Computed values

SrPdRhGe2 (space group No. 119), neutral Sr vacancy (VSr), 25-atom cell
functional: DFT-PBEsol
DOS within ~0.4 eV of E_F: 0.564 states/eV per atom

Ru4IrNi2 (space group No. 156)
functional: DFT-PBEsol
DOS within ~0.4 eV of E_F: 1.147 states/eV per atom